DFT results

PET-OMat-S (machine-learned potential) run on rhombohedral InAgPd2Sc4 in R-3m, +1% biaxial strain in the (11-20) plane finished: energy relative to the unstrained cell = 1.311 meV/atom, mean in-plane stress, positive in tension = 1.035 GPa
r²SCAN run on orthorhombic Cu3Sr2O5 in Immm, -2.25% biaxial strain in the (001) plane (remark: doubtful) finished: energy relative to the unstrained cell = 9.670 meV/atom
bond-order (force field) run on SC16 GaAs, +2.4% biaxial strain in the (001) plane finished: energy relative to the unstrained cell = 8.823 meV/atom, mean in-plane stress, positive in tension = 3.266 GPa
WC run on MgTe in F-43m, -0.5% biaxial strain in the (110) plane finished: energy relative to the unstrained cell = 0.280 meV/atom, mean in-plane stress, positive in tension = -0.283 GPa
r²SCAN run on Zr4NbCN4 in R3m, +1.2% biaxial strain in the (0001) plane finished: energy relative to the unstrained cell = 5.305 meV/atom, mean in-plane stress, positive in tension = 5.911 GPa
LAK run on tetragonal rutile SnO2, +1.5% shear strain between [110] and [001] finished: energy relative to the unstrained cell = 0.867 meV/atom, shear stress = 1.522 GPa
MACE-MPA-0 (machine-learned potential) run on tetragonal CdPb4S4Te in I4/m, +1% uniaxial strain along [100], other dimensions held finished: energy relative to the unstrained cell = 0.553 meV/atom, uniaxial stress, positive in tension = 0.637 GPa
r²SCAN run on chalcopyrite SnCdAs2 in I-42d, +3% biaxial strain in the (001) plane finished: energy relative to the unstrained cell = 9.973 meV/atom, mean in-plane stress, positive in tension = 1.878 GPa